1. melt-quenched amorphous InGaZnO4 (quench rate 270 K/ps), Ga atom (bonded to 4 O; 2.62 Å from the defect) at interstitial H (charge +1; as a hydroxyl; nearest metals Zn at 2.3 Å, In at 2.6 Å, Ga at 2.6 Å, Zn at 2.7 Å and In at 3.0 Å): HSE06 on r²SCAN geometries (remark: such values missed their lab check; a learned potential made the glass) ⁷¹Ga quadrupole coupling C_Q (eQV_zz/h) 20.2 MHz